Computed values

## NaGeSbO₅ [No. 15]
DFT-r2SCAN results
sodium electric field gradient (Vzz): 1.69 ×10²¹ V/m²
ηQ(Na): 0.29
modulus of the sodium nuclear quadrupole coupling e²Qq/h: 4.26 MHz
highest zero-field quadrupole resonance frequency of the Na nuclei: 2.16 MHz
germanium electric field gradient (Vzz): -2.40 ×10²¹ V/m²
ηQ(Ge): 0.37